RPBE//rev-vdW-DF2 predicts that the reaction CH3C(C)CC(CH)CH3* → CH3C(C)CCCH3* + CH* on Ru(10-11) has an activation barrier from the adsorbed reactant of 0.69 eV.
r2SCAN+rVV10//rev-vdW-DF2 gives the reaction MoCp(CO)2(NO)* → Mo(CO)2(NO)* + (Cp)* on Mo(321) precovered with 1.8 (Cp) per nm² (slab area 1.67 × 10⁻¹⁴ cm² per cell) (remark: the same calculation in rev-vdW-DF2 missed its lab check on clean surfaces' barriers; an adsorbed state may be short-lived; the barrier may be far too high, as the path may not begin at the reactant's lowest pose) an activation barrier from the adsorbed reactant of 1.61 eV.